4H-SiC (P63mc), interstitial Ru, 4H polytype, charge +1, spin 1/2, about Cs symmetry, nucleus: C with 4 Si at 1.86 to 1.98 Å and 1 Ru at 2.35 Å, 2.35 Å from the atom with the most spin by DD-PBE0 on HSE06 geometries -> N↑ − N↓ in the atom's Voronoi cell 0.065 electrons
ZB GaAs, B_Ga-Ga_As associate, charge +1, spin 1/2, about Cs symmetry, nucleus: Ga with 3 As at 2.44 to 2.47 Å and 1 Ga at 2.57 Å, 2.57 Å from the atom with the most spin, mean of 2 alike by DD-PBE0 on HSE06 geometries (remark: probably depends on the cell's size) -> N↑ − N↓ in the atom's Voronoi cell 0.123 electrons
alpha-Al2O3 (R-3c), Hg on Al's site, charge +2, spin 1/2, about C1 symmetry, nucleus: Hg with 6 O at 2.00 to 2.18 Å, part of the defect, 2.18 Å from the atom with the most spin by hybrid DFT (HSE06) -> N↑ − N↓ in the atom's Voronoi cell 0.167 electrons, s contribution to the site's PAW-sphere spin magnetisation -0.018 electrons, p-projected spin magnetization within the atom's PAW sphere -0.023 electrons, Nd↑ − Nd↓ in the atom's PAW sphere 0.195 electrons
HfZrO4 (Pc), N on O's site next to Ti on Hf's site, polar orthorhombic phase, Hf and Zr in alternate (001) planes, charge 0, spin 1/2, on the O site with 2 Hf and 1 Zr at a mean 2.11 Å, about C1 symmetry, nucleus: Ti with 1 N at 1.94 Å and 6 O at 2.02 to 2.32 Å, part of the defect, 1.94 Å from the atom with the most spin by r2SCAN on HSE06 geometries (remark: this charge is never the stable one) -> N↑ − N↓ in the atom's Voronoi cell -0.020 electrons
cubic diamond (C), Al_C-N_C associate, charge +1, spin 1/2, about Cs symmetry, nucleus: C with 4 C at 1.49 to 1.56 Å, 1.49 Å from the atom with the most spin, mean of 2 alike by r2SCAN on HSE06 geometries (remark: probably depends on the cell's size) -> N↑ − N↓ in the atom's Voronoi cell 0.007 electrons
monoclinic HfO2, Ba_Hf-W_Hf associate, charge -1, spin 1/2, about C1 symmetry, nucleus: Hf with 7 O at 2.06 to 2.19 Å, 3.24 Å from the atom with the most spin by DD-PBE0 on HSE06 geometries -> N↑ − N↓ in the atom's Voronoi cell 0.004 electrons
zinc-blende SiGe, Cr_Si center, an ordered alloy, charge -1, spin 3/2, about C3v symmetry, nucleus: Si with 4 Ge at 2.40 to 2.41 Å, 3.91 Å from the atom with the most spin, mean of 6 alike by PBEsol on HSE06 geometries (remark: may be spin-contaminated) -> N↑ − N↓ in the atom's Voronoi cell -0.003 electrons
2H-AlN, Sc_Al-N_i associate, charge +1, spin 1, about Cs symmetry, nucleus: Sc with 6 N at 2.02 to 2.55 Å, part of the defect, 2.14 Å from the atom with the most spin by DD-PBE0 on HSE06 geometries -> N↑ − N↓ in the atom's Voronoi cell 0.058 electrons
diamond cubic Si (Fd-3m), Co_i center, charge 0, spin 1/2, about D3d symmetry, nucleus: Si with 1 Co at 2.33 Å and 4 Si at 2.33 to 2.43 Å, 2.33 Å from the atom with the most spin, mean of 6 alike by PBEsol on HSE06 geometries (remark: not HSE06's ground state; another electronic state than HSE06's; not a gapped ground state in this method) -> N↑ − N↓ in the atom's Voronoi cell 0.028 electrons
wurtzite GaN, Mn_Ga-Si_Ga associate, charge 0, spin 5/2, about Cs symmetry, nucleus: Mn with 4 N at 2.07 to 2.13 Å, part of the defect and with the most spin by DD-PBE0 on HSE06 geometries -> N↑ − N↓ in the atom's Voronoi cell 4.534 electrons
rutile SnO2, Pd_Sn center, charge +1, spin 1/2, about C2v symmetry, nucleus: Sn with 6 O at 2.02 to 2.27 Å, 2.27 Å from the atom with the most spin, mean of 2 alike by DD-PBE0 on HSE06 geometries -> N↑ − N↓ in the atom's Voronoi cell -0.005 electrons
β-Si3N4, Rh_Si center, charge 0, spin 1/2, about Cs symmetry, nucleus: Si with 4 N at 1.69 to 1.74 Å, 3.13 Å from the atom with the most spin, mean of 2 alike by hybrid DFT (HSE06) -> N↑ − N↓ in the atom's Voronoi cell 0.010 electrons, s contribution to the site's PAW-sphere spin magnetisation 0.002 electrons, p-projected spin magnetization within the atom's PAW sphere 0.003 electrons, Nd↑ − Nd↓ in the atom's PAW sphere 0.004 electrons